First-principles data

Q: What does r²SCAN+rVV10 give for SbBSe in R-3m?
A: The bulk modulus is 51 GPa.

Q: What does MACE-MPA-0 (machine-learned potential) give for orthorhombic Ru₃Rh₃Al₂ in Pmmm, orthorhombic?
A: The formation energy is -0.23 eV per atom.

Task: estimate the WC result for ZrIr2Co in P4/mmm (-3.6% biaxial strain in the (100) plane).
Answer: mean Fermi velocity 4.051 10⁵ m/s

Task: estimate the MACE-MPA-0 (machine-learned potential) result for monoclinic Sb₃AuO₆ in P2/m, monoclinic.
Answer: volume 15.6 Å³ per atom